HSE06@PBE predicts that F substituting for O in monoclinic NaOH (P21/m) (under +0.75% of biaxial strain in the (010) plane, 25% F) has a theoretical gap between filled and empty levels of 2.359 eV, a net spin moment of the cell of 1 μB and a largest spin moment on one atom of 0.181 μB.

LDA predicts that a Sb substitutional on Si (Sb$_{Si}$) in hexagonal Ge$_3$Si (P$\bar{6}$m2, #187) (25% Sb) has a theoretical gap between filled and empty levels of 0.000 eV.

r²SCAN+rVV10 predicts that a neutral O-site vacancy (v$_{O}$) (3-fold site) in monoclinic Mn$_2$V$_2$O$_7$ (C2/m, #12) (33-atom cell) has a theoretical gap between filled and empty levels of 0.019 eV.

LDA predicts that a Ge substitutional on Ga (Ge$_{Ga}$) in trigonal GaAlNP (P3m1, #156) (1 in 9) has a theoretical gap between filled and empty levels of 0.000 eV.

LDA predicts that a neutral Sb-on-In antisite (Sb$_{In}$) (next to 1 P and 3 Sb) in rhombohedral In$_4$P$_2$AsSb (R3m, #160) (32-atom cell) has a theoretical gap between filled and empty levels of 0.000 eV.

rVV10 gives an In substitutional on Ge (In$_{Ge}$) in rhombohedral GeSb$_2$Se$_4$ (R3m, #160) (25% In) a theoretical gap between filled and empty levels of 0.000 eV.

vdW-DF predicts that triclinic Ga$_3$Al$_3$As$_2$Sb$_4$ (P1, #1) has a theoretical gap between filled and empty levels of 0.052 eV.

PBE predicts that a neutral Sb-site vacancy (V$_{Sb}$) (next to 2 Se and 4 Te) in triclinic Sb$_4$Se$_3$Te$_3$ (P$\bar{1}$, #2) (30-atom cell) has a theoretical gap between filled and empty levels of 0.000 eV.

LDA predicts that a neutral Bi-site vacancy (V$_{Bi}$) (site 1 of 3) in a sheet of Bi$_3$SbTe$_6$ (20-atom cell) (remark: doubtful: the cell, or its vacuum, may be too small for this result) has a theoretical gap between filled and empty levels of 0.000 eV.

HSE06 gives Ti substituting for Sc in half-Heusler ScPdSb (F-43m) (1 in 8) a theoretical gap between filled and empty levels of 0.000 eV.

revPBE+D3(BJ) predicts that a neutral H interstitial in trigonal Te (P3221) (27-atom cell) has a theoretical gap between filled and empty levels of 0.000 eV.

HSE06 predicts that cubic Sn$_7$Si (P$\bar{4}$3m, #215) (remark: doubtful: the step to a band edge, which was taken from another method's bands, may not hold here) has a theoretical gap between filled and empty levels of 0.000 eV.

rVV10 gives a neutral Te-on-Sb antisite (Te$_{Sb}$) (site 2 of 2) in monoclinic SnGeSb$_4$Te$_8$ (C2/m, #12) (42-atom cell) a theoretical gap between filled and empty levels of 0.000 eV.

PBE+U predicts that Cu substituting for Pd in Mg2Pd3O8 (P63mc) (1 in 6) has a theoretical gap between filled and empty levels of 0.025 eV.

HSE06 gives a neutral S-on-Se antisite (S$_{Se}$) in triclinic Pb$_2$Sn$_2$S$_3$Se (P1, #1) (32-atom cell) (remark: doubtful: the step to a band edge, which was taken from another method's bands, may not hold here) a theoretical gap between filled and empty levels of 0.000 eV.

BLYP gives tetragonal Sc$_2$In$_3$GaN$_6$ (P4mm, #99) a theoretical gap between filled and empty levels of 0.102 eV.